adsorbate-free Ru(10-10) surface, ordered monolayer of the amine C4H11N (R-NH2 → RNH2*, R = butyl), 4.36 molecules per nm², 1 per cell by optB88-vdW on rev-vdW-DF2 geometries (remark: this kind of calculation missed its lab check; such changes were mostly too negative; noisy by about 0.05 eV) => work function difference (coated minus uncoated) -2.75 eV
adsorbate-free Pt(111) surface, ordered monolayer of the phosphonic acid C4H11O3P (R-PO(OH)2 → RPO3H* + ½ H2, R = butyl), 5 molecules per nm², 1 per cell by optB88-vdW on rev-vdW-DF2 geometries (remark: this kind of calculation missed its lab check; such changes were mostly too negative; noisy by about 0.05 eV; includes a rearrangement of the surface) => work function difference (coated minus uncoated) -2.28 eV
bare W(110), ordered monolayer of the carboxylic acid C7HF5O2 (R-COOH → RCOO* + ½ H2, R = pentafluorophenyl), 2.83 molecules per nm², 1 per cell by optB88-vdW on rev-vdW-DF2 geometries (remark: this kind of calculation missed its lab check; such changes were mostly too negative; noisy by about 0.05 eV; a carboxylate has bent over, and binds through its carbon too) => work function difference (coated minus uncoated) 0.16 eV
bare β-Ga2O3(010), ordered monolayer of the alcohol C4H10O (R-OH → RO* + H*, R = butyl, H* on a surface anion), 1.46 molecules per nm², 1 per cell by r2SCAN+rVV10 on rev-vdW-DF2 geometries (remark: this kind of calculation missed its lab check; such changes were mostly too negative; includes a rearrangement of the surface) => work function change upon coating (vacuum level shift, no band bending) -0.13 eV
rutile TiO2, clean (110) surface, ordered monolayer of the thiol C11H25NS (R-SH → RS* + H*, R = 11-aminoundecyl, H* on a surface anion), 3.49 molecules per nm², 2 per cell by optB88-vdW on rev-vdW-DF2 geometries (remark: this kind of calculation missed its lab check; sensitive to the slab's thickness; such changes were mostly too negative; protons moved, so the layer isn't quite the equation's product) => work function change upon coating (vacuum level shift, no band bending) -1.33 eV
adsorbate-free Ta(110) surface, ordered monolayer of the carboxylic acid C12H24O3 (R-COOH → RCOO* + ½ H2, R = 11-hydroxyundecyl), 5.21 molecules per nm², 2 per cell by optB88-vdW on rev-vdW-DF2 geometries (remark: this kind of calculation missed its lab check; such changes were mostly too negative; noisy by about 0.05 eV; a carboxylate has bent over, and binds through its carbon too) => work function difference (coated minus uncoated) -0.67 eV
bare tetragonal SrTiO3(001), SrO-ended, ordered monolayer of the sulfonic acid C18H38O3S (R-SO3H → RSO3* + H*, R = octadecyl, H* on a surface anion), 4.95 molecules per nm², 3 per cell by r2SCAN+rVV10 on rev-vdW-DF2 geometries (remark: this kind of calculation missed its lab check; such changes were mostly too negative) => work function change upon coating (vacuum level shift, no band bending) 2.16 eV
hydroxylated monoclinic ZrO2(-111) surface carrying 4.5 bridging OH per nm², ordered monolayer of the silanetriol C4H12O3Si (O-H* + R-Si(OH)3 → O-Si(OH)2R* + H2O, R = butyl), 4.51 molecules per nm², 2 per cell by r2SCAN+rVV10 on rev-vdW-DF2 geometries (remark: this kind of calculation missed its lab check; such changes were mostly too negative; the silanes aren't cross-linked; includes a rearrangement of the surface) => work function change upon coating (vacuum level shift, no band bending) 0.02 eV
adsorbate-free Ti(0001) surface, ordered monolayer of the carboxylic acid C7H6O2 (R-COOH → RCOO* + ½ H2, R = phenyl), 3.85 molecules per nm², 2 per cell by r2SCAN+rVV10 on rev-vdW-DF2 geometries (remark: this kind of calculation missed its lab check; r2SCAN+rVV10's magnetism here may be an artefact; such changes were mostly too negative; a carboxylate has bent over, and binds through its carbon too; without spin, though the layer may be magnetic) => work function difference (coated minus uncoated) -1.64 eV
clean GaN(10-10), ordered monolayer of the alcohol C4H10O (R-OH → RO* + H*, R = butyl, H* on a surface anion), 4.06 molecules per nm², 2 per cell by BEEF-vdW on rev-vdW-DF2 geometries (remark: this kind of calculation missed its lab check; such changes were mostly too negative) => work function change upon coating (vacuum level shift, no band bending) -0.24 eV
clean RuO2(110), ordered monolayer of the carboxylic acid C13H26O2 (R-COOH → RCOO* + H*, R = dodecyl, H* on a surface anion), 2.55 molecules per nm², 1 per cell by BEEF-vdW on rev-vdW-DF2 geometries (remark: this kind of calculation missed its lab check; r2SCAN+rVV10's magnetism here may be an artefact; such changes were mostly too negative; without spin, though the layer may be magnetic) => work function difference (coated minus uncoated) -0.84 eV
unpassivated (10-10) face of wurtzite ZnO, ordered monolayer of the carboxylic acid C3H6O2 (R-COOH → RCOO* + H*, R = ethyl, H* on a surface anion), 4.47 molecules per nm², 3 per cell by BEEF-vdW on rev-vdW-DF2 geometries (remark: this kind of calculation missed its lab check; such changes were mostly too negative) => work function change upon coating (vacuum level shift, no band bending) -0.38 eV
bare Ir(111), ordered monolayer of the phosphonic acid C6H7O3P (R-PO(OH)2 → RPO3* + H2, R = phenyl), 3.93 molecules per nm², 2 per cell by r2SCAN+rVV10 on rev-vdW-DF2 geometries (remark: this kind of calculation missed its lab check; such changes were mostly too negative) => work function difference (coated minus uncoated) -1.80 eV
adsorbate-free Al(111) surface, ordered monolayer of the thiol C12H10S (R-SH → RS* + ½ H2, R = biphenyl-4-yl), 4.84 molecules per nm², 2 per cell by r2SCAN+rVV10 on rev-vdW-DF2 geometries (remark: this kind of calculation missed its lab check; such changes were mostly too negative; a thicker slab binds a little more weakly) => work function difference (coated minus uncoated) -0.83 eV
rutile SnO2, clean (110) surface, ordered monolayer of the thiol C11H22S (R-SH → RS* + H*, R = undec-10-enyl, H* on a surface anion), 2.33 molecules per nm², 1 per cell by rev-vdW-DF2 (remark: this kind of calculation missed its lab check; sensitive to the slab's thickness; such changes were mostly too negative) => work function change upon coating (vacuum level shift, no band bending) -0.91 eV
bare (1-102) surface of α-Al2O3, ordered monolayer of the thiol C10H5F17S (R-SH → RS* + H*, R = 1H,1H,2H,2H-perfluorodecyl, H* on a surface anion), 3.08 molecules per nm², 3 per cell by rev-vdW-DF2 (remark: this kind of calculation missed its lab check; such changes were mostly too negative) => work function change upon coating (vacuum level shift, no band bending) 1.16 eV